Calculated properties

| Crystal | Space group | System | Functional | Remark | Surface energy σ [J/m^2] |
|---|---|---|---|---|---|
| CrKS2(10-10) slab | P-3m1, no. 164 | 9.3 Å film | PBEsol | - | 0.5 |
| AlO4W(110) slab | C2/m, no. 12 | 14.5 Å film | LDA | doubtful: it includes the strain energy of another functional's geometry | 1.8 |
| Ru2Si2Yb(100) slab | I4/mmm, no. 139 | 6.2 Å film | r2SCAN | - | 2.2 |
| CoGeV(010) slab | Pnma, no. 62 | 7.3 Å film | r2SCAN+rVV10 | doubtful: it includes the strain energy of another functional's geometry | 2.8 |